| Compound | Case | Method | Remark | Thermochemical threshold energy at 0 K [eV] |
|---|---|---|---|---|
| gas-phase dissociative ionization e⁻ + ZrCl(OEt) → ZrCl + OEt⁺ (rearranged) + 2 e⁻ | - | B2GP-PLYP-D3(BJ)//ωB97X-D3(BJ) | not checked against measurements; a ground state's spin is unsure | 11.69 |
| gas-phase ion-pair formation e⁻ + isoprene → CH3C(CH2)CCH2⁺ + H⁻ + e⁻ | parent molecule: 2-methyl-1,3-butadiene | B2GP-PLYP-D3(BJ)//ωB97X-D3(BJ) | not checked against measurements | 10.92 |
| gas-phase dissociative electron attachment e⁻ + ZnMe(NHtBu) → Zn(NHtBu)⁻ + CH3 | - | ωB97M-V//ωB97X-D3(BJ) | not checked against measurements | 1.99 |
| H⁻ production by DEA to gas-phase SiHF₂Br with SiF₂Br as the neutral fragment | - | r2SCAN-D4//ωB97X-D3(BJ) | not checked against measurements | 3.17 |
| I-loss channel forming WO⁻ in DEA to gaseous WOI | - | r2SCAN-D4//ωB97X-D3(BJ) | not checked against measurements; includes a large, rough spin-orbit shift | 2.41 |
| the gas-phase ion-pair formation e⁻ + WEtCl5 → WCl5⁻ + C2H5⁺ + e⁻ | - | B2GP-PLYP-D3(BJ)//ωB97X-D3(BJ) | not checked against measurements | 5.90 |
| reaction Rh(SiH₃)(CO)₃(g) + e⁻ → Rh(CO)₃(g) + SiH₃⁻(g) | - | r2SCAN-D4//ωB97X-D3(BJ) | not checked against measurements | 1.43 |
| F⁻ production by DEA to gas-phase TiF₂(OH)₂ with TiF(OH)₂ as the neutral fragment | - | ωB97M-V//ωB97X-D3(BJ) | not checked against measurements | 2.27 |
| gas-phase ion-pair formation e⁻ + GeMe2Br → GeMe2⁺ + Br⁻ + e⁻ | - | r2SCAN-D4//ωB97X-D3(BJ) | not checked against measurements | 7.21 |
| dissociative ionization of gas-phase CF₂ICF₂I by electron impact to give CF₂ICF₂⁺ + I + 2e⁻ | parent molecule: tetrafluoro-1,2-diiodoethane | B2GP-PLYP-D3(BJ)//ωB97X-D3(BJ) | this method's mean absolute error is over its lab check's limit | 10.62 |
| the gas-phase ion-pair formation e⁻ + V(NMe2)4 → V(NMe2)3⁺ + NMe2⁻ + e⁻ | - | ωB97M-V//ωB97X-D3(BJ) | not checked against measurements | 8.47 |
| gas-phase dissociative ionization e⁻ + Ti(NH2)2(NMe2) → Ti(NH2)2⁺ + NMe2 + 2 e⁻ | - | CCSD(T)//ωB97X-D3(BJ) | not checked against measurements | 10.25 |
| Cl⁻ production by DEA to gas-phase MgCl(SH) with Mg(SH) as the neutral fragment | - | CCSD(T)//ωB97X-D3(BJ) | not checked against measurements | 1.26 |
| electron-induced cleavage of a free NiCl(OH) molecule into neutral NiCl, the OH⁺ fragment ion and 2 outgoing electrons | - | CCSD(T)//ωB97X-D3(BJ) | not checked against measurements | 16.86 |
| the gas-phase ion-pair formation e⁻ + MoCl2(OH) → MoCl(OH)⁺ + Cl⁻ + e⁻ | - | r2SCAN-D4//ωB97X-D3(BJ) | not checked against measurements | 8.46 |
| gas-phase dissociative electron attachment e⁻ + AlMe2(NCO) → AlMe2 + NCO⁻ | - | r2SCAN-D4//ωB97X-D3(BJ) | not checked against measurements | 1.93 |